DFT results

1. NaAlAsI (space group Fmmm): PET-OMAD-S (machine-learned potential) frequency of the lowest Γ-point optical mode (negative values denote imaginary frequencies) 35.31 1/cm
2. CaLaCu4Ge4 (space group C2/m): DFT (PBE) frequency of the lowest Γ-point optical mode (negative values denote imaginary frequencies) 53.73 1/cm
3. HfTi2N3 (space group P-3m1): DFT (PBE) frequency of the lowest Γ-point optical mode (negative values denote imaginary frequencies) 138.6 1/cm
4. CdHg4Se4Te (space group Imm2): Stillinger-Weber (force field) frequency of the lowest Γ-point optical mode (negative values denote imaginary frequencies) 35.09 1/cm
5. SbVSe4 (space group Imma): SevenNet-l3i5 (machine-learned potential) frequency of the lowest Γ-point optical mode (negative values denote imaginary frequencies) -112.1 1/cm
6. TiNbGe2Si2 (space group C2): SevenNet-0 (machine-learned potential) frequency of the lowest Γ-point optical mode (negative values denote imaginary frequencies) 94.47 1/cm
7. CoAuGe2 (space group Pmn21): MACE-MPA-0 (machine-learned potential) frequency of the lowest Γ-point optical mode (negative values denote imaginary frequencies) 41.45 1/cm
8. graphite (carbon) (space group P63/mmc), two-dimensional crystal, 1L nanosheet: r2SCAN+rVV10 frequency of the lowest Γ-point optical mode (negative values denote imaginary frequencies) 885.7 1/cm